| formula | case | theory | remark | result |
|---|---|---|---|---|
| threefold-coordinated Si with two O and one Si neighbours and an unpaired dangling bond, near the SiO2/Si(001) interface (model 2) | 0.9 Å into the amorphous SiO2 from interface 1, total charge 0, reaction: Si-H → bare Si + H on a nearby anion | HSE06 + transition-state theory with a kT/h prefactor | one path at one site in one model; a route with other bond changes is lower; this method missed its lab check | log10(kf/s⁻¹) with zero-point energy correction at 125 °C -31.2; log10(kf/s⁻¹) with zero-point energy correction at 400 °C -12.9; log10(k_rev/s⁻¹) with zero-point energy correction at 125 °C 1.6; log10(k_rev/s⁻¹) with zero-point energy correction at 400 °C 6.4 |
| a C dangling bond (backed by three Si) near the interface of SiO2 on the polar faces of 4H-SiC | 0.8 Å into the 4H-SiC from interface 2, the C face, (000-1), of 4H-SiC against SiO2, total charge 0, reaction: C-H + HCl → C-Cl + H2 | RPBE + transition-state theory with a kT/h prefactor | one path at one site in one model; not checked against measurements | log10(kf/s⁻¹) with zero-point energy correction at 125 °C -65.3; log10(kf/s⁻¹) with zero-point energy correction at 400 °C -33.1; log10(k_rev/s⁻¹) with zero-point energy correction at 125 °C -34.7; log10(k_rev/s⁻¹) with zero-point energy correction at 400 °C -15.0 |
| oxygen vacancy (V_O) close to the interface between amorphous Al2O3 and amorphous In3GaZn2O8 | 0.4 Å into the amorphous Al2O3 from interface 2, total charge +2, reaction: H in the O vacancy + H on a nearby anion → the vacancy + H2 | HISS + transition-state theory with a kT/h prefactor | one path at one site in one model; not checked against measurements | log10(kf/s⁻¹) with zero-point energy correction at 125 °C 4.2; log10(kf/s⁻¹) with zero-point energy correction at 400 °C 8.0; log10(k_rev/s⁻¹) with zero-point energy correction at 125 °C 8.4; log10(k_rev/s⁻¹) with zero-point energy correction at 400 °C 10.5 |
| a Ge dangling bond (backed by three Ge) near the interface of GeO2 on Ge(001) | 1.5 Å into the Ge from interface 2, total charge +1, reaction: Ge-H + H on an anion → bare Ge + H2 | HISS + transition-state theory with a kT/h prefactor | one path at one site in one model; the reactants have a lower arrangement; not checked against measurements | log10(kf/s⁻¹) with zero-point energy correction at 125 °C -5.5; log10(kf/s⁻¹) with zero-point energy correction at 400 °C 2.2 |
| S vacancy near the interface of a-HfO2 on ML WS2 | 1.5 Å into the monolayer WS2 from interface 1, total charge +1, reaction: H in the S vacancy → the vacancy + H on a nearby anion | r²SCAN+rVV10 + transition-state theory with a kT/h prefactor | one path at one site in one model; not checked against measurements | log10(kf/s⁻¹) with zero-point energy correction at 125 °C -8.6; log10(kf/s⁻¹) with zero-point energy correction at 400 °C 0.4; log10(k_rev/s⁻¹) with zero-point energy correction at 125 °C -19.9; log10(k_rev/s⁻¹) with zero-point energy correction at 400 °C -6.3 |
| an O vacancy near the interface of SiO2 on Si0.75Ge0.25(001) strained to Si | 0.9 Å into the Si0.75Ge0.25 from interface 1, total charge 0, reaction: Si-Si + H2 → Si-H + H-Si | r²SCAN + transition-state theory with a kT/h prefactor | one path at one site in one model; the reactants have a lower arrangement; not checked against measurements | log10(kf/s⁻¹) with zero-point energy correction at 125 °C -4.8; log10(kf/s⁻¹) with zero-point energy correction at 400 °C 2.7 |
| regular zinc-oxygen bond near the interface of amorphous Al2O3 on amorphous InGa3Zn2O8 | 1.6 Å into the amorphous InGa3Zn2O8 from interface 1, total charge 0, reaction: Zn-O + H2O → Zn-OH + H-O | HSE06 + transition-state theory with a kT/h prefactor | one path at one site in one model; the bonds that change differ from those named; not checked against measurements | log10(kf/s⁻¹) with zero-point energy correction at 125 °C 3.8; log10(kf/s⁻¹) with zero-point energy correction at 400 °C 7.7; log10(k_rev/s⁻¹) with zero-point energy correction at 125 °C 8.6; log10(k_rev/s⁻¹) with zero-point energy correction at 400 °C 10.6 |
| N vacancy close to the Si(001)/Si2N2O interface | 1.4 Å into the amorphous Si2N2O from interface 1, total charge +1, reaction: among the atoms of the N vacancy + H2, a step that breaks N-Si, Si-Si and H-H and forms Si-H and Si-H | HSE06 + transition-state theory with a kT/h prefactor | one path at one site in one model; a more direct path may be much lower; not checked against measurements | log10(kf/s⁻¹) with zero-point energy correction at 125 °C 0.2; log10(kf/s⁻¹) with zero-point energy correction at 400 °C 5.6; log10(k_rev/s⁻¹) with zero-point energy correction at 125 °C -0.9; log10(k_rev/s⁻¹) with zero-point energy correction at 400 °C 5.0 |
| V_N near the SiO2/GaN(1-100) interface | 1.7 Å into the GaN from interface 1, total charge +2, reaction: H in the N vacancy → the vacancy + H on a nearby anion | r²SCAN + transition-state theory with a kT/h prefactor | one path at one site in one model; may include a change elsewhere in the stack; not checked against measurements | log10(kf/s⁻¹) with zero-point energy correction at 125 °C -7.9; log10(kf/s⁻¹) with zero-point energy correction at 400 °C 0.8; log10(k_rev/s⁻¹) with zero-point energy correction at 125 °C -5.2; log10(k_rev/s⁻¹) with zero-point energy correction at 400 °C 2.4 |
| N-Si2Ga dangling bond near the polar Al0.25Ga0.75N/Si3N4 interfaces | 1.1 Å into the amorphous Si3N4 from interface 1, the metal face, (0001), of Al0.25Ga0.75N against Si3N4, total charge 0, reaction: N• + H2 → N-H + H | r²SCAN+rVV10 + transition-state theory with a kT/h prefactor | one path at one site in one model; the released atom ends up bonded, not free; more than one step, with one saddle converged; not checked against measurements | log10(kf/s⁻¹) with zero-point energy correction at 125 °C 10.9; log10(kf/s⁻¹) with zero-point energy correction at 400 °C 11.9; log10(k_rev/s⁻¹) with zero-point energy correction at 125 °C -10.7; log10(k_rev/s⁻¹) with zero-point energy correction at 400 °C -0.8 |
| O vacancy close to the Si(001)/HfSiO4 interface | 0.4 Å into the amorphous HfSiO4 from interface 1, the upper (001) face of Si against HfSiO4, total charge +1, reaction: H in the O vacancy → the vacancy + H on a nearby anion | HISS + transition-state theory with a kT/h prefactor | one path at one site in one model; not checked against measurements | log10(kf/s⁻¹) with zero-point energy correction at 125 °C -12.7; log10(kf/s⁻¹) with zero-point energy correction at 400 °C -2.0 |
| Si dangling bond back-bonded to three O atoms near the interface of SiO2 on Si0.5Ge0.5(001) strained to Si | 3.6 Å into the amorphous SiO2 from interface 2, total charge 0, reaction: Si• + H2O → Si-OH + H | RPBE + transition-state theory with a kT/h prefactor | one path at one site in one model; an end point may not be fully relaxed; the path dips below its start; not checked against measurements | log10(kf/s⁻¹) with zero-point energy correction at 125 °C 8.2; log10(kf/s⁻¹) with zero-point energy correction at 400 °C 10.4 |
| regular O atom near the interface of amorphous Al2O3 on bixbyite In2O3(001) | 3.0 Å into the amorphous Al2O3 from interface 1, total charge +1, reaction: O-H → H on another O, sought towards the channel's middle | HSE06 + transition-state theory with a kT/h prefactor | one path at one site in one model; not checked against measurements | log10(kf/s⁻¹) with zero-point energy correction at 125 °C 10.7; log10(kf/s⁻¹) with zero-point energy correction at 400 °C 11.8; log10(k_rev/s⁻¹) with zero-point energy correction at 125 °C 6.3; log10(k_rev/s⁻¹) with zero-point energy correction at 400 °C 9.2 |
| Ga DB backed by three N atoms near the Al0.25Ga0.75N(0001)/Al2O3 interface | 0.9 Å into the Al0.25Ga0.75N from interface 1, the Ga face, (0001), of Al0.25Ga0.75N against Al2O3, total charge 0, reaction: Ga-H + HF → Ga-F + H2 | r²SCAN+rVV10 + transition-state theory with a kT/h prefactor | one path at one site in one model; an end point may not be fully relaxed; not checked against measurements | log10(kf/s⁻¹) with zero-point energy correction at 125 °C 10.4; log10(kf/s⁻¹) with zero-point energy correction at 400 °C 11.7 |
| (001) silicon with a Si4O5N2 overlayer | Si dangling bond (backed by three Si, a centre of the Pb family) near the interface, 0.9 Å into the Si from interface 1, total charge 0, reaction: Si-H + HF → Si-F + H2 | RPBE + transition-state theory with a kT/h prefactor | one path at one site in one model; the reactants have a lower arrangement; not checked against measurements | log10(kf/s⁻¹) with zero-point energy correction at 125 °C 0.3; log10(kf/s⁻¹) with zero-point energy correction at 400 °C 5.7 |
| three-coordinated Si bonded to one Ge, one O and one Si near the interface of HfO2/SiO2 on Si0.75Ge0.25(001) biaxially strained to Si | 0.6 Å into the Si0.75Ge0.25 from interface 1, the upper (001) face of Si0.75Ge0.25 against SiO2, total charge 0, reaction: Si• + H2S → Si-SH + H | LC-ωPBE + transition-state theory with a kT/h prefactor | one path at one site in one model; the released atom ends up bonded, not free; an end point may not be fully relaxed; more than one step, with one saddle converged; not checked against measurements | log10(kf/s⁻¹) with zero-point energy correction at 125 °C 5.9; log10(kf/s⁻¹) with zero-point energy correction at 400 °C 9.0 |